First-principles data

When CH₃OH* → CH₃O* + H* on Ru(0001) with 1.9 nm⁻² of preadsorbed 1,3-cyclohexadiene (1.59 nm² cell, chd: 1,3-cyclohexadiene) is calculated with optB88-vdW//rev-vdW-DF2 (remark: the same calculation in rev-vdW-DF2 missed its lab check on clean surfaces' barriers; the clean surface's cell may differ in width), the ΔE_a,app (covered − clean), with gas-phase reference states is -0.07 eV.
We ran DD-PBE0 on F on O's site in amorphous In-Ga oxide (In:Ga = 1:1) (at an O site originally bonded to Ga at 1.84 Å, Ga at 1.85 Å, In at 2.18 Å) (remark: a learned potential made the glass; not checked against measurements; one site in one model) and found that its Fermi level, counted upwards from the conduction band minimum, at which the ion takes two electrons and parts into a neutral O vacancy and a distant ion (charge +1) is 0.07 eV.
We ran GGA-PBEsol on BeO (P63mc) (wurtzite structure, in tension along [0001], other stresses relaxed) and found that its true stress at 10.9% tensile strain is 33.5 GPa and its true stress at 12.5% tensile strain is 32.4 GPa.
We ran r²SCAN-D4/SMD//B3LYP-D4 on the breaking of the In-Sb bond in a cluster model of InSb, In(OH)₂(H₂O)-SbH₂, on reaction with HBr in the aqueous phase (etchant conc. 1 M, its parts pre-associated, 3 added explicit waters, alternate to the lowest path located, metal takes up the entering group first) (remark: this method missed its lab check; the metal has fewer neighbors than in many solids, so may react far more easily than its film; the metal may hold too few waters; ωB97M-V's barriers on metals are below measured ones) and found that its overall free-energy barrier ΔG‡ (25 °C, largest climb from the reactants or any earlier minimum) is 131.6 kJ mol⁻¹.